Calculated properties

free-standing β-Ga2O3 (-201) slab (C2/m phase) with 6 cation layers, Miller indices referred to a 12.2 × 3.0 × 5.8 Å cell, 2×1 surface cell, 1 H2O adsorbed per 45 Å² cell on each surface / r²SCAN on r²SCAN+rVV10 geometries (remark: not checked against measurements) / energy relative to the bulk β (C2/m) phase and free H2O at 0 K 122.1 meV per cation
rhombohedral LaAlO3 (space group R-3c), vacancy of O, in its lowest form at each charge / r2SCAN (remark: rough, as the host's stress is far from linear; not checked against measurements) / pressure coefficient of the transition level's height above the valence band (+2/+1) -6 meV/GPa / pressure coefficient of the transition level's depth below the conduction band (+2/+1) 0 meV/GPa
aqueous conversion of [Sc(NH3)(OH)(H2O)4]²⁺ (octahedral, singlet) to [Sc(NH3)(OH)(H2O)5]²⁺ (pentagonal bipyramidal, singlet), balanced with H2O(l) / PBE0-D3(BJ)/SMD//B3LYP-D4 with no outer waters (remark: not checked against measurements) / standard Gibbs energy change at 25 °C 17.1 kJ/mol
NH3-adsorbed α-cristobalite SiO2 (101) surface, 4.9 single silanol groups/nm², non-dissociative adsorption, θ = 0.61 nm⁻² / rev-vdW-DF2//r²SCAN+rVV10 (remark: the same calculation in r2SCAN+rVV10 missed its lab check) / adsorption energy (negative if bound) -0.70 eV
gas-phase reaction In(NMe2)3 + H2S → In(NMe2)2(SH) + HNMe2 / ωB97M(2)//PBE0-D3(BJ) (remark: not checked against measurements) / reaction enthalpy at 298 K -88.0 kJ/mol
amorphous InGaZnO4 with a low mass density of 4.75 g cm⁻³, Zn atom (neighbours O at 1.91, 1.91 and 2.08 Å; H at 1.68 Å; nearest metal Ga at 3.12 Å; 1.68 Å from the defect) at interstitial H (charge -1; as H on metal; nearest metals Zn at 1.7 Å, In at 1.9 Å, In at 3.4 Å, Zn at 3.5 Å and Ga at 3.5 Å) / HSE06 on r²SCAN geometries (remark: such values missed their lab check; a learned potential made the glass; usually not the lowest form at this charge; includes a lasting rearrangement of the glass) / quadrupole coupling C_Q of ⁶⁷Zn -21.6 MHz / field-gradient asymmetry η 0.71
Cl-substituted m-HfO2(-111), initially bare, with 3.1 O per nm² removed and 2 Cl added for each, reaction O(surface) + 2 HCl(g) → 2 Cl(surface) + H2O(g), 1.31 nm² slab cell / rev-vdW-DF2//r²SCAN+rVV10 (remark: not checked against measurements) / mean reaction energy (from zero up to this coverage) -1.53 eV / mean reaction energy (from 1.5 per nm² up to this coverage) -1.06 eV
amorphous In-Ga-Zn oxide (In:Ga:Zn = 3:1:1), In atom (bonded to 5 O; 2.59 Å from the defect) at an O vacancy holding one H (charge +1; as H on metal; the missing O was bonded to 2 In and 1 Ga; nearest metals Ga at 1.6 Å, In at 2.2 Å, In at 2.6 Å, In at 3.2 Å and In at 3.6 Å) / r2SCAN (remark: such values missed their lab check, which had only other elements; a learned potential made the glass) / quadrupole coupling C_Q of ¹¹⁵In 334 MHz / field-gradient asymmetry η 0.12
bare W(110), C atom (in C8H13Pt; bonded to H, 2 C and Pt) of reacted Pt(MeCp)Me3 (split into C8H13Pt (on W) and CH3 (on W)), coverage 0.88 per nm² / r²SCAN ΔSCF on r²SCAN+rVV10 geometries (remark: not checked against measurements; other products may be lower) / core-level C 1s binding-energy shift (relative to C bonded to H, 2 C and Pt in gaseous Pt(MeCp)Me3, 1.42, 1.43 and 2.33 Å from its heavy neighbours, after adding the adsorbate-free surface's work function) -0.72 eV / initial-state part of the C 1s shift (relative to C bonded to H, 2 C and Pt in gaseous Pt(MeCp)Me3, 1.42, 1.43 and 2.33 Å from its heavy neighbours, after adding the adsorbate-free surface's work function) 1.44 eV / final-state (screening) part of the C 1s shift (relative to C bonded to H, 2 C and Pt in gaseous Pt(MeCp)Me3, 1.42, 1.43 and 2.33 Å from its heavy neighbours, after adding the adsorbate-free surface's work function) -2.16 eV
Si(110), with one H on each top Si atom, after replacing 7.2 H per nm² by Br, reaction H(surface) + 1/2 Br2(g) → Br(surface) + 1/2 H2(g), 1.25 nm² cell / rev-vdW-DF2//r²SCAN+rVV10 (remark: r2SCAN+rVV10 missed its lab check on metals; a rebuilt layer, which a real surface needn't reach) / mean reaction energy (from zero up to this coverage) -1.15 eV
the gas-phase reaction WCl5(NHMe2) → WCl5 + HNMe2 / a collision-limit estimate on CCSD(T)//PBE0-D3(BJ) (remark: not checked against measurements; spin-orbit coupling is treated only roughly) / log10 of an upper bound on the high-pressure rate constant in s⁻¹ (200 °C) 4.0 / log10 of an upper bound on the high-pressure rate constant in s⁻¹ (300 °C) 6.5 / log10 of an upper bound on the high-pressure rate constant in s⁻¹ (400 °C) 8.2
Ru(0001) (clean) vs. a-Ta2O5 (4.7 OH nm⁻²), initial uptake of tricarbonyl(trimethylenemethane)ruthenium after the inhibitor 3-hexyne (100 Pa; a full layer wherever it stays), 10 Pa precursor partial pressure / transition-state theory on optB88-vdW//r²SCAN+rVV10 (no better than guessing on published processes) (remark: r2SCAN+rVV10 missed its lab check on sticking probabilities; first steps on ideal surfaces, not a film's selectivity; one patch of a glass that a learned potential made; the limits are for a further step that takes 1 s or no time; the slab has a lower form; this approach missed its lab check on selectivity; uptake on Ru(0001) is rough; uptake on Ta2O5 may be too low) / lower limit of log10 of the uptake rate on Ru(0001) over that on Ta2O5 (150 °C) -16.7 / lower limit of log10 of the uptake rate on Ru(0001) over that on Ta2O5 (250 °C) -13.6 / lower limit of log10 of the uptake rate on Ru(0001) over that on Ta2O5 (350 °C) -11.5 / upper limit of log10 of the uptake rate on Ru(0001) over that on Ta2O5 (150 °C) -14.8 / upper limit of log10 of the uptake rate on Ru(0001) over that on Ta2O5 (250 °C) -9.5 / upper limit of log10 of the uptake rate on Ru(0001) over that on Ta2O5 (350 °C) -6.7